According to DFT (r2SCAN), a bromine interstitial defect (Br_i) in Sc3C4 in P4/mnc (remark: with one C atom pushed out of its site, with the framework broken) has a single-atom bromine binding energy in the host of -0.93 eV.
According to DFT (r2SCAN), a dilute Ru solute in FeIr2 in Immm has a dissolution energy of ruthenium of -0.24 eV, a ΔH_sol(Ru) at saturation of -0.15 eV and a volume change per Ru solute atom of 1.7 Å3.
According to DFT (r2SCAN), the (11-2) surface of Y5Nb2O12 in C2/m has an ionization energy of 3.49 eV.
At the DFT (r2SCAN) level, Li3GaSiO5 in Pna21 shows a density of 3.26 g/cc, a decomposition energy ΔE_d (compound minus competing phases) of -8 meV/atom and an E_coh per atom of 5.18 eV per atom.
According to r2SCAN+rVV10, Ba6Mn5O16 in Cmce has a density of 6.09 g/cc, a decomposition energy ΔE_d (compound minus competing phases) of 0 meV/atom and an E_coh per atom of 5.55 eV per atom.
According to DFT (r2SCAN), GeF2 in P212121 has a formation enthalpy of -2.18 eV per atom. In the lab, it shows a formation enthalpy of -157.35 kcal/mol (298 K).
At the DD-RSH-CAM with spin-orbit coupling level, Ba3Hf2O7 in I4/mmm shows a computed bandgap of 6.41 eV.
According to DFT (r2SCAN), Sm5Tl4 in I4/mmm has a formation enthalpy of -0.45 eV per atom.
According to DFT (r2SCAN), Ce2Ni4Ga3 in C2/m (remark: the magnetic order is undecided) has a largest atom-resolved magnetic moment of 0.75 Bohr magnetons, a magnetization of 0.00 T, a magnitude of the spin polarisation P at the Fermi energy of 0.00 % and a lowest energy among non-FM spin configurations, referenced to FM of -2 meV per magnetic atom.
According to r2SCAN+rVV10, Ag16Zn8Sn7MoTe8S24 in Cm has a V/N of 24.3 Å³/atom.
At the r2SCAN+rVV10 level, a (101)-oriented surface of Ca2In in Pnma shows a surface energy of 0.81 J m⁻².
According to r2SCAN, against HSE06's band edges, a hydrogen interstitial defect (H_i) in AgCuCdGeSe4 in I-4 has a formation energy of H_i⁺ at the VBM of 0.94 eV.
At the DFT (r2SCAN) level, a neutral Si vacancy in Si3As4 in I-42m shows a change in total cell magnetization due to one vacancy of 0.00 Bohr magnetons.
At the r2SCAN, against HSE06's band edges level, a calcium interstitial defect (Ca_i) in fergusonite LuNbO4 shows a position of the defect's donor level below E_CBM of 0.84 eV and a distance of the deepest charge transition level from the closer band edge of 1.34 eV.
At the DFT (r2SCAN) level, a neutral nitrogen vacancy defect (Vac_N) in HfTi3N4 in Cmmm (N-rich) shows a defect formation energy of 3.03 eV.
At the r2SCAN+rVV10 level, Cu2In2TeS3 in C2 shows a net magnetization of 0.00 μB/atom.